Within hybrid DFT (HSE06), a neutral Si antisite on the Ge site (3-fold site) in Ge2 Pd3 Pt3 Si1 (P3, trigonal) (27-atom host supercell, chemical potentials taken from the elemental phases) (remark: doubtful: it includes the strain energy of another functional's geometry) is found to have a formation energy of -0.55 eV.